First-principles data

Formula, Symmetry, Case, Theory, Remark, Result
AlN, P42/mnm, "+2% biaxial strain in the (110) plane, other dimensions held", PBEsol, -, E_strained − E_unstrained 12.69 meV/atom; half-trace of the in-plane stress tensor (compression negative) 9.118 GPa
rhombohedral GeMoTe3, #148, -, LDA, "doubtful: a missing or small moment may come from starting with too little spin, or none", net magnetization 0.00 μB/atom
tetragonal intermetallic MnCu8, #139, -, PBEsol, not the ground state, bulk elastic modulus 158 GPa
hexagonal hafnium aluminum boride (HfAlB4), #191, 2/2 superlattice, r2SCAN+SOC, -, "near-Fermi-level density of states (DOS, window half-width ≈ 0.4 eV) 0.155 states/eV per atom"
rhombohedral Sn2Ge3SeTe4, #160, -, TM, -, conduction-band effective mass 0.38 m0
InAl2NAs2, P3m1, +3% biaxial strain in the (0001) plane, r2SCAN, -, average volume per atom 21.1 Å³/atom
AgCu2VSe4, P-42m, -, HSE06, -, theoretical lowest direct bandgap 1.953 eV
trigonal intermetallic NiIr2, #164, -, r2SCAN, -, average volume per atom 13.2 Å³/atom